First-principles data

Calculations on the bond-breaking step CH3CH2OH* → CH3CH2O* + hydrogen adatom on ruthenium (0001) with a preadsorbed CH2CHCH2 density of 2.9 nm⁻² (lateral cell area: 1.02 nm²) with RPBE//rev-vdW-DF2 (remark: the reactant is unbound in this method, so this means little) yield an E_a from the adsorbed reactant of 0.66 eV.

With RPBE//rev-vdW-DF2, we obtain for the dissociation of adsorbed CH3CH2OH into adsorbed CH3CHOH and H on Cl-precovered Mo(110) (8.9 Cl atoms per nm²) (lateral cell area: 1.12 nm²) (remark: the layer rearranges into a higher form than its reference, and a lower one may exist; only an estimate, as no saddle converged; the reactant is unbound in this method, so this means little; the top lies below the separated reactants or products) an E_a from the adsorbed reactant of 2.06 eV.

With rev-vdW-DF2, we obtain for the reaction Ir(CH2CHCHCH2)(Cp)* → Ir(CH2CHCHCH2)* + (Cp)* on Ir(211) precovered with 7.7 CO per nm² (lateral cell area: 1.82 nm²) (remark: this method missed its lab check on clean surfaces' barriers; the barrier may be too high, as the path starts above the reactants' lowest state; DFT didn't follow the whole path) an E_a from the adsorbed reactant of 2.07 eV and an E_a,app (from the gas-phase reactant) of -0.80 eV.